{"formula": "CoFe3N4", "sg": "#215", "xc": "r²SCAN", "mass density [g/cm³]": 5.52, "E_compound − E_competing phases [meV per atom]": 80, "cohesive energy (E_coh) [eV atom⁻¹]": 4.79, "DOS at EF [per eV per atom]": 0.23}
{"formula": "BaCuSbSr2Te2", "sg": "#194", "xc": "r2SCAN+rVV10", "formation energy from the elements [eV atom⁻¹]": -1.51}
{"formula": "LuPdSc", "sg": "#189", "xc": "r²SCAN", "formation energy from the elements [eV atom⁻¹]": -0.64}
{"formula": "Lu7HfW11SbO48", "sg": "P1", "case": "(010) surface", "xc": "r²SCAN", "surface energy σ [J m⁻²]": 0.46}